{"formula": "Fr2PuO2Br4", "sg": "P21/c, #14", "xc": "r²SCAN+U", "field gradient Vzz (Fr) [×10²¹ V/m²]": 3.80, "field gradient's asymmetry (Fr)": 0.95, "field gradient Vzz (O) [×10²¹ V/m²]": 2.84, "field gradient's asymmetry (O)": 0.15, "quadrupole coupling size (O) [MHz]": 1.76, "highest NQR line (O) [MHz]": 0.525}
{"formula": "Sc2TaRu3", "sg": "Cmmm, #65", "xc": "DFT (r2SCAN)", "bulk over shear modulus": 1.95, "longitudinal sound speed [km/s]": 5.69, "transverse sound speed [km/s]": 3.14, "mean sound speed [km/s]": 3.50, "Debye temperature [K]": 413, "minimum lattice thermal conductivity [W/(m K)]": 1.0}
{"formula": "Ag3Sb3O6(PO4)2", "sg": "P21/c", "xc": "DFT (r2SCAN)", "calculated least direct gap [eV]": 1.21, "calculated band gap with spin-orbit coupling [eV]": 1.15}
{"formula": "FrLi2P", "sg": "Pmmn, #59", "xc": "r²SCAN+rVV10 shifted to the HSE06 gap", "refractive index at long wavelengths": 2.46, "electronic permittivity": 6.07, "refractive index at 589 nm": 2.90, "birefringence at long wavelengths": 0.242, "birefringence at 589 nm": 0.554, "onset of direct absorption at 1 per μm [eV]": 1.70}
{"formula": "Mg2Pd3Ga2", "sg": "C2/m, #12", "xc": "DFT (r2SCAN)", "interband ε2 (3 eV)": 8.0, "interband ε2 (5 eV)": 6.7}
{"formula": "Na3AuO2", "sg": "P42/mnm", "xc": "DFT (r2SCAN)", "bulk over shear modulus": 2.60, "longitudinal sound speed [km/s]": 3.81, "transverse sound speed [km/s]": 1.92, "mean sound speed [km/s]": 2.15, "Debye temperature [K]": 246, "minimum lattice thermal conductivity [W/(m K)]": 0.63}
{"formula": "SrAg3Ga3", "sg": "P21/m, #11", "xc": "DFT (r2SCAN)", "states at the Fermi level per eV per atom of its element (Sr 4d)": 0.49, "states at the Fermi level per eV per atom of its element (Ag 4d)": 0.064, "states at the Fermi level per eV per atom of its element (Ga 4s)": 0.057, "states at the Fermi level per eV per atom of its element (Ga 4p)": 0.45}
{"formula": "CsK3Sb2O5", "sg": "Cm, #8", "xc": "r²SCAN shifted to the HSE06 gap", "refractive index at long wavelengths": 1.78, "electronic permittivity": 3.17, "refractive index at 589 nm": 1.83, "birefringence at long wavelengths": 0.070, "birefringence at 589 nm": 0.083, "Abbe number": 20}
{"formula": "C8H12FeN2O4S", "sg": "Pmc21, #26", "xc": "r²SCAN+rVV10", "mean Bader charge (N) [e]": -1.15, "mean Bader charge (H) [e]": 0.17, "mean Bader charge (Fe) [e]": 1.46, "mean Bader charge (C) [e]": 0.05, "mean Bader charge (O) [e]": -1.42, "mean Bader charge (S) [e]": 4.05}
{"formula": "Pd12Ag3Ge", "sg": "P4/mmm, #123", "xc": "DFT (r2SCAN)", "states at the Fermi level per eV per atom of its element (Pd 4d)": 1.15, "states at the Fermi level per eV per atom of its element (Ag 4d)": 0.11, "states at the Fermi level per eV per atom of its element (Ge 4s)": 0.22, "states at the Fermi level per eV per atom of its element (Ge 4p)": 0.31}
{"formula": "Cm4Po3S4", "sg": "C2/m, #12", "xc": "r²SCAN+rVV10", "electrons per atom (filled shells, Cm 6d)": 1.9, "electrons per atom (filled shells, Cm 5f)": 7.1, "band centre from the valence band top (filled shells, Cm 5f) [eV]": -2.89, "electrons per atom (filled shells, Po 6p)": 4.3, "band centre from the valence band top (filled shells, Po 6p) [eV]": -1.71, "electrons per atom (filled shells, S 3p)": 4.6}
{"formula": "In2GeS4", "sg": "Pnma, #62", "xc": "DFT (r2SCAN)", "mean electron effective mass [m_e]": 0.30}
{"formula": "Pb2PuO5", "sg": "C2/m, #12", "xc": "DFT (r2SCAN)", "energy above hull [meV/atom]": 52, "cohesive energy [eV/atom]": 4.87, "density [g/cm³]": 9.08, "formation energy with spin-orbit coupling [eV/atom]": -1.964}
{"formula": "ScTaB3", "sg": "Cmcm", "xc": "DFT (r2SCAN)", "unscreened plasma energy of free electrons [eV]": 4.82, "least unscreened plasma energy over polarisations [eV]": 4.02, "lowest plasmon [eV]": 21.89, "sunlight absorbed by an opaque piece [%]": 49, "daylight through a 10 nm film [%]": 29, "width of hyperbolic range [eV]": 0.00}
{"formula": "Mo2Rh", "sg": "I4/mmm, #139", "xc": "DFT (r2SCAN)", "resistivity times mean free path along worst axis [×10⁻¹⁶ Ω m²]": 12.4}
{"formula": "calcium iron hydride", "sg": "Fm-3m, #225", "xc": "hybrid DFT (HSE06)", "calculated least direct gap [eV]": 3.91, "calculated band gap with spin-orbit coupling [eV]": 3.89}